{"compound": "AlGa3In2Sb4As2", "space_group": "Cm", "method": "r2SCAN+D4", "remark": "doubtful: it includes the strain energy of another functional's geometry", "energy of mixing from In2Ga3AlAs6 and In2Ga3AlSb6 in the Cm structure [meV/atom]": 33.61}
{"compound": "chalcopyrite magnesium silicon phosphide", "method": "DFT-r2SCAN", "bulk modulus [GPa]": 80}
{"compound": "A15 AuTi3", "system": "Cu_{Au} center, 1 in every 8 substituted", "method": "optB86b-vdW", "density of states within about 0.4 eV of the Fermi level [states/eV per atom]": 1.170}
{"compound": "Be2KBO3F2", "space_group": "R32", "system": "N_{O} center, 1 in every 12 substituted", "method": "TPSS", "net spin moment of the cell [μB]": 1, "largest spin moment on one atom [μB]": 0.562}
{"compound": "PtSnSe4", "space_group": "P2/m", "system": "ultrathin sheet, 2-layer slab", "method": "optB88-vdW", "cleavage energy [J/m²]": 0.41}
{"compound": "silicon diselenide", "space_group": "I-42d", "system": "(110) surface plane, thickness t = 10.6 Å", "method": "HSE06@PBE", "ionization potential [eV]": 6.83}
{"compound": "Ir3RuO8", "space_group": "Cmmm", "method": "SevenNet-l3i5 (machine-learned potential)", "remark": "without LO-TO splitting", "highest zone-center phonon frequency [cm⁻¹]": 688}
{"compound": "SnGeSi4", "space_group": "P-1", "method": "DFT-PBE", "remark": "doubtful", "mean electron effective mass [electron masses]": 0.27}
{"compound": "Ni12PtPd2", "space_group": "C2/m", "method": "MACE-MPA-0 (machine-learned potential)", "volume [Å³ per atom]": 12.0}
{"compound": "zinc-blende GaAs", "space_group": "F-43m", "system": "(110) surface, 4.1 Å film", "experiment": "bulk GaAs (F-43m): band gap = 1.43 eV (bulk)", "method": "DFT (LDA)", "theoretical band gap [eV]": 1.38}
{"compound": "Ge2BiSbTe5", "space_group": "Cm", "method": "revTPSS", "remark": "doubtful: it includes the strain energy of another functional's geometry", "formation energy [eV per atom]": -0.10}
{"compound": "Ag2MgSiS4", "space_group": "I-4", "system": "Si_{i}^× center, 32-atom simulation cell, with respect to the elemental phases", "method": "PET-OMat-S (machine-learned potential)", "formation energy [eV]": 2.54}
{"compound": "Hf2ZrS3Se3", "space_group": "P3m1", "method": "PBE+D3(BJ)", "lattice constant a [Å]": 3.672, "lattice constant c [Å]": 17.70}
{"compound": "GeBi2Te4", "space_group": "R-3m", "system": "ultrathin sheet, 1-layer slab", "experiment": "bulk GeBi2Te4 (trigonal, R-3m): band gap = 0.19 eV", "method": "vdW-DF-cx", "theoretical smallest direct gap [eV]": 1.154}
{"compound": "Fe2As", "space_group": "P4/nmm", "system": "(100) surface, 3.6 Å film", "method": "DFT-PBEsol", "net magnetic moment [μB per atom]": 1.53}
{"compound": "NiPd", "space_group": "P-6m2", "method": "DFT-PBEsol", "remark": "without LO-TO splitting", "highest zone-center phonon frequency [cm⁻¹]": 263}
{"compound": "CrNbC", "space_group": "P4/nmm", "system": "(100) surface plane, thickness t = 6.2 Å", "method": "DFT-r2SCAN", "remark": "doubtful", "net magnetic moment [μB per atom]": 0.25}
{"compound": "beta-Sn", "space_group": "I41/amd", "method": "DFT-PBE", "density of states within about 0.4 eV of the Fermi level [states/eV per atom]": 0.508}
{"compound": "SnCSi14", "space_group": "P-42m", "system": "V_{Si}^× center (site 3 of 5), 32-atom simulation cell, with respect to the elemental phases", "method": "MACE-MPA-0 (machine-learned potential)", "formation energy [eV]": 2.25}
{"compound": "tetragonal tungsten trioxide", "space_group": "P4/nmm", "system": "Ta_{W} center, 1 in every 8 substituted", "method": "DFT-PBE", "lattice constant a [Å]": 5.396, "lattice constant c [Å]": 3.970, "mean distance from the doped site to its 5 nearest neighbours [Å]": 1.948, "change in volume per atom [%]": 0.771}
{"compound": "Zr2S3Se", "space_group": "P3m1", "method": "DFT (LDA)", "density of states within about 0.4 eV of the Fermi level [states/eV per atom]": 0.310}
{"compound": "Li2KAgF4", "space_group": "I-4", "system": "Mg substituting for K, 1 in 4", "method": "WC", "theoretical widest gap near the Fermi level [eV]": 2.355, "theoretical gap between filled and empty levels [eV]": 0.000}
{"compound": "TaNbSb2", "space_group": "Imm2", "system": "(010) surface, 9.3 Å film", "method": "HSEsol", "work function [eV]": 4.94}
{"compound": "NbAsP", "space_group": "C2/m", "system": "(100) surface plane, thickness t = 7.9 Å", "method": "DFT-r2SCAN", "mean distance to the nearest neighbour [Å]": 2.416, "distance between the film's outermost nuclei [Å]": 6.305, "shortest distance between two atoms [Å]": 2.163}
{"compound": "AgPS3", "space_group": "C2/m", "system": "(110) surface plane, thickness t = 22.6 Å", "method": "DFT-PBE", "mean distance to the nearest neighbour [Å]": 2.148, "distance between the film's outermost nuclei [Å]": 20.52, "shortest distance between two atoms [Å]": 1.989}
{"compound": "Pt2SnSe6", "space_group": "P-3m1", "system": "Sn_{Pt}^× center, 36-atom simulation cell, with respect to the elemental phases", "method": "rev-vdW-DF2", "formation energy [eV]": 0.02}
{"compound": "Co21Fe2B6", "space_group": "Fm-3m", "system": "B_{i}^× center, supercell of 29 atoms", "method": "DFT-PBE", "density of states within about 0.4 eV of the Fermi level [states/eV per atom]": 0.952, "spin polarisation near the Fermi level [%]": -48.83, "net spin moment of the cell [μB]": 27.46, "largest spin moment on one atom [μB]": 2.890}
{"compound": "Zn2CdMg2Te5", "space_group": "Imm2", "system": "(010) surface plane, thickness t = 6.7 Å", "method": "DFT-r2SCAN", "surface energy [J/m²]": 0.35}
{"compound": "NiCu", "space_group": "P4/nmm", "system": "(110) surface, 7.0 Å film", "method": "DFT-PBEsol", "mean distance to the nearest neighbour [Å]": 2.409, "distance between the film's outermost nuclei [Å]": 5.284, "shortest distance between two atoms [Å]": 2.363}
{"compound": "ilmenite-type MgSnO3", "space_group": "R-3", "system": "(0001) surface, 4.7 Å film", "method": "DFT-PBEsol", "mean distance to the nearest neighbour [Å]": 1.940, "distance between the film's outermost nuclei [Å]": 3.129, "shortest distance between two atoms [Å]": 1.908}
{"compound": "PtW", "space_group": "P4/mmm", "system": "(101) surface plane, thickness t = 11.4 Å", "method": "DFT-PBE", "surface energy [J/m²]": 2.22}
{"compound": "PtSeTe", "space_group": "P3m1", "system": "neutral Te-on-Se antisite, 27-atom cell", "method": "DFT-PBE", "density of states within about 0.4 eV of the Fermi level [states/eV per atom]": 0.329}